First-principles data

Fe4Rh3Pt in Pmma | r2SCAN | Fe 3d partial density of states at the Fermi level per eV per Fe atom 1.06 | Rh 4d partial density of states at the Fermi level per eV per Rh atom 0.32 | Pt 5d partial density of states at the Fermi level per eV per Pt atom 0.28
Ca2ZnGa3 in Fmmm | r2SCAN | Ca 3d partial density of states at the Fermi level per eV per Ca atom 0.33 | Zn 3d partial density of states at the Fermi level per eV per Zn atom 0.008 | Ga 4s partial density of states at the Fermi level per eV per Ga atom 0.012 | Ga 4p partial density of states at the Fermi level per eV per Ga atom 0.36
NaAg2US4 in I-4m2 | r2SCAN | Ag 4d partial density of states at the Fermi level per eV per Ag atom 0.021 | U 6d partial density of states at the Fermi level per eV per U atom 0.011 | U 5f partial density of states at the Fermi level per eV per U atom 0.44 | S 3p partial density of states at the Fermi level per eV per S atom 0.027
Y3Fe2Ni7 in R-3m | r2SCAN | Y 4d partial density of states at the Fermi level per eV per Y atom 0.43 | Fe 3d partial density of states at the Fermi level per eV per Fe atom 0.82 | Ni 3d partial density of states at the Fermi level per eV per Ni atom 0.47
SrCaLa2Ni in P4/mmm | r2SCAN | Sr 4d partial density of states at the Fermi level per eV per Sr atom 0.74 | Ca 3d partial density of states at the Fermi level per eV per Ca atom 0.39 | La 5d partial density of states at the Fermi level per eV per La atom 1.32 | La 4f partial density of states at the Fermi level per eV per La atom 0.098 | Ni 3d partial density of states at the Fermi level per eV per Ni atom 0.18
MgFe4Al8 in I4/mmm | r2SCAN | Fe 3d partial density of states at the Fermi level per eV per Fe atom 0.78 | Al 3p partial density of states at the Fermi level per eV per Al atom 0.21
Ba6RhIn in C2/m | r2SCAN+rVV10 | Ba 5d partial density of states at the Fermi level per eV per Ba atom 0.63 | Rh 4d partial density of states at the Fermi level per eV per Rh atom 0.095 | In 5s partial density of states at the Fermi level per eV per In atom 0.024 | In 5p partial density of states at the Fermi level per eV per In atom 1.06
Mg2Ru5P3 in Cmc21 | r2SCAN | Ru 4d partial density of states at the Fermi level per eV per Ru atom 0.58 | P 3p partial density of states at the Fermi level per eV per P atom 0.11
Ba2Pd2SbAs in P-6m2 | r2SCAN+rVV10 | Ba 5d partial density of states at the Fermi level per eV per Ba atom 0.30 | Pd 4d partial density of states at the Fermi level per eV per Pd atom 0.53 | Sb 5s partial density of states at the Fermi level per eV per Sb atom 0.023 | Sb 5p partial density of states at the Fermi level per eV per Sb atom 1.35 | As 4s partial density of states at the Fermi level per eV per As atom 0.020 | As 4p partial density of states at the Fermi level per eV per As atom 0.75
Ca3Pd2 in R-3 | r2SCAN | Ca 3d partial density of states at the Fermi level per eV per Ca atom 0.30 | Pd 4d partial density of states at the Fermi level per eV per Pd atom 0.074
SrLaBi in I4/mmm | r2SCAN+rVV10 | Sr 4d partial density of states at the Fermi level per eV per Sr atom 0.31 | La 5d partial density of states at the Fermi level per eV per La atom 1.31 | La 4f partial density of states at the Fermi level per eV per La atom 0.14 | Bi 6s partial density of states at the Fermi level per eV per Bi atom 0.005 | Bi 6p partial density of states at the Fermi level per eV per Bi atom 0.072
Tl2U2SnSe6 in C2/m | r2SCAN+rVV10 | Tl 6s partial density of states at the Fermi level per eV per Tl atom 0.002 | Tl 6p partial density of states at the Fermi level per eV per Tl atom 0.009 | U 6d partial density of states at the Fermi level per eV per U atom 0.058 | U 5f partial density of states at the Fermi level per eV per U atom 0.91 | Sn 5s partial density of states at the Fermi level per eV per Sn atom 0.006 | Sn 5p partial density of states at the Fermi level per eV per Sn atom 0.003
CaRhGe in P4/nmm | r2SCAN | Ca 3d partial density of states at the Fermi level per eV per Ca atom 0.49 | Rh 4d partial density of states at the Fermi level per eV per Rh atom 0.39 | Ge 4s partial density of states at the Fermi level per eV per Ge atom 0.030 | Ge 4p partial density of states at the Fermi level per eV per Ge atom 0.36
YCu2 in P6/mmm | r2SCAN | Y 4d partial density of states at the Fermi level per eV per Y atom 0.83 | Cu 3d partial density of states at the Fermi level per eV per Cu atom 0.068
Y2Pd4ZnSn3 in P-4m2 | r2SCAN | Y 4d partial density of states at the Fermi level per eV per Y atom 0.88 | Pd 4d partial density of states at the Fermi level per eV per Pd atom 0.27 | Zn 3d partial density of states at the Fermi level per eV per Zn atom 0.011 | Sn 5s partial density of states at the Fermi level per eV per Sn atom 0.029 | Sn 5p partial density of states at the Fermi level per eV per Sn atom 0.51
YMg7 in I4/mmm | r2SCAN | Y 4d partial density of states at the Fermi level per eV per Y atom 1.52